Calculated properties

[DFT-PBEsol] AgScTe2 (I-42d): elastic stiffness c33 = 52.20 GPa, elastic stiffness c44 = 6.11 GPa, Hill-averaged Poisson ratio = 0.443, polycrystalline longitudinal elastic wave velocity vl = 3.179 km/s, polycrystalline transverse sound velocity = 1.018 km/s, ΘD (elastic) = 107.9 K
[DFT (LDA)] S2 Sn1 (R-3m, rhombohedral): elastic stiffness c33 = 32.57 GPa, elastic stiffness c44 = 14.29 GPa, Hill-averaged Poisson ratio = 0.240